Calculated properties

According to HISS, a C dangling bond (backed by three C, a C on a Si site of the top layer) with added S near the interface of SiO2 on the polar faces of 4H-SiC (model 4) (1.1 Å inside 4H-SiC from interface 1, SiO$_2$/4H-SiC on the (0001) Si face) (remark: one site in one model; a lower structure may be missing; its depth differs with its charge; the same calculation in HSE06 missed its lab check) has a 0/-1 trap level above the valence band edge of 4H-SiC of 2.62 eV.
At the PBEsol (partly with r2SCAN force constants) + T-matrix and Boltzmann transport level, an interstitial carbon atom in zinc-blende Ge$_{0.5}$Si$_{0.5}$ (ordered cell, 1 × 10²⁰ defects per cm³, each with charge +1 and 1 unpaired spin, no phonon scattering by free carriers, BTE-RTA at 300 K) (remark: the same calculation in r2SCAN missed its lab check on dopants that give free carriers; leaves out scattering by the defect's spin or reorientation; from a small supercell, whose images affect the defect strongly; the real, disordered material conducts heat much less well) shows a frequency below which phonons carry 50% of the heat of 1.2 THz and a phonon mean free path (MFP) at which cumulative κ reaches 50% of the total of 740 nm.
According to TASK, S replacing O near the interface of amorphous HfO$_2$ on a single MoS$_2$ layer (within a-HfO$_2$, 6.0 Å beyond interface 1, first shell of 3 Hf) (remark: one site in one model; shallow levels aren't counted) has a most stable charge state for E$_F$ at the valence band maximum of monolayer MoS$_2$ of 2 e and a stable charge state with the Fermi level at the conduction band minimum of monolayer MoS$_2$ of 0.00 e.
At the TASK level, V_In near the interface of Al$_2$O$_3$ with cation-terminated In$_{0.5}$Ga$_{0.5}$As(001) (9.3 Å into the In0.5Ga0.5As from interface 2, the lower cation-terminated (001) face of In0.5Ga0.5As against Al2O3, at a site bonded to 4 As) (remark: one site in one model; the defect moves or rebonds away from this site; the same calculation in HSE06 missed its lab check) shows a defect effective U parameter centered on charge state +2 of -0.58 eV.
At the DFT (r2SCAN) level, a substitutional gallium impurity paired with a substitutional tellurium impurity in Si (most stable configuration of each charge state) shows a lowest principal value of the force dipole tensor at defect charge q = 0 (positive when it dilates the crystal) of 5.8 eV, a median of the three elastic dipole tensor eigenvalues for the defect with charge 0 (positive when the crystal tends to expand) of 10.0 eV and a maximum eigenvalue of the elastic dipole tensor P$_{ij}$ for q = 0 (positive = expansive) of 10.0 eV.
At the hybrid DFT (HSE06) level, substitutional sulfur on the oxygen site in α-quartz GeO$_2$ (most stable configuration of each charge state) (remark: not checked against measurements) shows a relaxation volume in charge state 0 of 17.4 Å3, a biaxial strain coefficient of the formation energy, (001) plane, tensile strain positive, charge state q = 0 of -58 meV/%, a strain sensitivity of the defect formation energy under [100] uniaxial tensile stress, signed minimum over orientations (q = 0) of -48 meV/% and a strain sensitivity of the defect formation energy under [100] uniaxial tensile stress, signed maximum over orientations (q = 0) of -8 meV/%.
According to harmonic transition-state theory on optB88-vdW//rev-vdW-DF2, SiH$_2$Cl$_2$(a) → SiHCl$_2$(a) + H(a) on Si-terminated t-WSi$_2$(112) predosed to a coverage of 14.5 O atoms/nm² (slab cell with a surface area of 1.24 nm²) (remark: the same calculation in rev-vdW-DF2 missed its lab check on clean surfaces' barriers; the surface itself rearranges; the layer rearranges into a higher form than its reference, and a lower one may exist; an adsorbed state may be short-lived; the layer rearranges into a lower form than its reference; the layer has a lower arrangement that the search missed; the barrier may be too high, as the path starts above the reactants' lowest state; may include a further rebuilding of the surface) has a 300 °C reverse rate constant per site at unit coverages, log10(k/s⁻¹) of -4.0.
According to CCSD(T)//ωB97X-D3(BJ), the gas-phase dissociative electron attachment e⁻ + MoOCl(OiPr) → MoO(OiPr) + Cl⁻ (remark: not checked against measurements; some of this molecule's thresholds have a large triples correction) has a thermodynamic threshold (T = 0 K) of 0.78 eV.
At the HISS level, a near-interfacial V_O center in the SiO$_2$ (amorphous)/β-Ga$_2$O$_3$($\bar{2}$01) stack (0.4 Å into the amorphous SiO2 from interface 1, total charge +2, reaction: H in the O vacancy + H on a nearby anion → the vacancy + H2) (remark: one path at one site in one model; an end point may not be fully relaxed; more than one step, with one saddle converged; the reactants have a lower arrangement; not checked against measurements) shows an E$_a$ (forward) of 0.63 eV.
At the PBEsol on HSE06 geometries level, Zn on Al's site next to a vacancy of Al in α-Al2O3 in R-3c (charge -2, spin 1, about C1 symmetry, nucleus: Al with 6 O at 1.83 to 1.99 Å, 1.92 Å from the atom with the most spin) shows an aluminum-27 nuclear quadrupole coupling eQV_zz/h of 3.42 MHz and a site spin magnetisation (Voronoi-cell integration) of -0.003 electrons.
At the r2SCAN+rVV10 level, a 4-layer stack of GaS in AbbA BccB CbbC BccB stacking (sites lettered from the bottom, anions in capitals) (remark: not checked against measurements) shows a difference in mean electrostatic potential at the atomic sites (layer 2 minus layer 1, counted from the bottom) of -4.2 mV, a 2D electron density gained by layer 2 from layer 1 beneath it of 0.50 ×10¹² cm⁻², a difference in mean electrostatic potential at the atomic sites (layer 3 minus layer 2, counted from the bottom) of 0.5 mV, a 2D electron density gained by layer 3 from layer 2 beneath it of -0.01 ×10¹² cm⁻², a difference in mean electrostatic potential at the atomic sites (layer 4 minus layer 3, counted from the bottom) of -6.8 mV and a 2D electron density gained by layer 4 from layer 3 beneath it of 0.03 ×10¹² cm⁻².
At the hybrid DFT (HSE06) level, substitutional niobium on the hafnium site paired with a vacancy on the oxygen sublattice in baddeleyite-type HfO$_2$ (charge -3, spin 1, on the O site with 3 Hf at a mean 2.08 Å, about C1 symmetry, nucleus: Nb with 4 O at 2.10 to 2.24 Å and 1 Hf at 2.78 Å, part of the defect and with the most spin) (remark: not checked against measurements; the ground state is unsure) shows a ⁹³Nb NQCC of -79.4 MHz and an electric field gradient asymmetry parameter of 0.64.
At the harmonic transition-state theory on rev-vdW-DF2 level, Ni–N bond scission of NiN* to Ni* + N* over the Al termination of Ni$_2$Al$_3$(10$\bar{1}$1) (remark: this method missed its lab check on barriers; the saddle has no imaginary mode on a rigid slab; the saddle is mainly another motion than the bond's breaking) shows a log10(k$_1$/s⁻¹), forward step, T = 200 °C of 12.4, a log10(k$_1$/s⁻¹), forward step, T = 300 °C of 12.4, a log10(k$_1$/s⁻¹), forward step, T = 400 °C of 12.4 and a 300 °C reverse rate constant per site at unit coverages, log10(k/s⁻¹) of -2.3.
According to PBEsol on HSE06 geometries, Mg on Zr's site next to interstitial H in monoclinic ZrO2 in P21/c (charge 0, spin 1/2, about C1 symmetry, nucleus: Zr with 7 O at 2.05 to 2.31 Å, 2.12 Å from the atom with the most spin) (remark: this charge is never the stable one) has a C$_Q$(⁹¹Zr) of -22.1 MHz and a site spin magnetisation (Voronoi-cell integration) of -0.008 electrons.
At the BEEF-vdW on rescaled rev-vdW-DF2 geometries level, a layer of atomic F on the Si/Ti-terminated C54-TiSi2(131) surface (axes a < b < c, 5.4 F atoms/nm²) (remark: the same calculation in rev-vdW-DF2 missed its lab check on pure metals) shows a mean adsorption energy per F atom, F taken from gaseous HF minus ½ H$_2$, negative if exothermic of -1.50 eV.
At the rev-vdW-DF2 level, the reaction Ru(chd)(CO)3* + O* → Ru(chd)(CO)2* + CO2* on Ru(10-15) (chd: 1,3-cyclohexadiene) (remark: this method puts whole depositions too far uphill) shows a Δ$_r$E for separately adsorbed species of -0.41 eV.